With r²SCAN, we obtain for Li2CdSnS4 in Pmn21 (+3% biaxial strain in the (010) plane) a harmonic mean of the directional hole effective masses of 0.702 m0, a strain-induced change in total energy of 8.992 meV per atom and an average in-plane stress (σ_xx + σ_yy)/2 (tensile > 0) of 2.185 GPa.
Calculations on cubic SrTiO3 in Pm-3m (-2% uniaxial strain along [110]) with GGA-PBEsol (remark: doubtful) yield a harmonic mean of the directional hole effective masses of 1.102 m0.
With GGA-PBE, we obtain for trigonal Zn3HgTe4 in P3m1, #156 (remark: doubtful: the gap is so narrow that the bands may be inverted) a harmonic mean of the directional hole effective masses of 0.106 m0.
With GGA-PBE, we obtain for HfWO5 in I4mm (remark: doubtful) a harmonic mean of the directional hole effective masses of 1.605 m0.
Calculations on rhombohedral SnHfZn2O6 in R3, #146 (at 16 GPa) with GGA-PBEsol yield a harmonic mean of the directional hole effective masses of 2.845 m0.
Calculations on α-quartz-type gallium orthoarsenate (-1.6% uniaxial strain along [11-20]) with GGA-PBEsol (remark: doubtful) yield a harmonic mean of the directional hole effective masses of 5.518 m0.
Calculations on monoclinic PbHfSr2O6 in C2/m, #12 with optB88-vdW yield a harmonic mean of the directional hole effective masses of 2.404 m0.
With GGA-PBE, we obtain for rhombohedral Na3H6TaO7 in R3, #146 (+2.4% biaxial strain in the (0001) plane) (remark: doubtful) a harmonic mean of the directional hole effective masses of 5.649 m0.
Calculations on trigonal magnesium orthosilicate in P-3m1, #164 (+1% uniaxial strain along [0001]) with GGA-PBEsol yield a harmonic mean of the directional hole effective masses of 3.302 m0, a strain-induced change in total energy of 1.022 meV per atom and a longitudinal stress in uniaxial tension (+) or compression (−) of 3.077 GPa.
Calculations on monoclinic SnGe3Si2N8 in Pm, #6 (-0.75% uniaxial strain along [100]) with GGA-PBE yield a harmonic mean of the directional hole effective masses of 1.920 m0, a strain-induced change in total energy of 0.516 meV per atom and a longitudinal stress in uniaxial tension (+) or compression (−) of -1.406 GPa.
With r²SCAN, we obtain for rhombohedral AlLuGa2O6 in R3, #146 a harmonic mean of the directional hole effective masses of 2.144 m0.
Calculations on YInGa2O6 in R3 with GGA-PBE (remark: doubtful) yield a harmonic mean of the directional hole effective masses of 3.015 m0.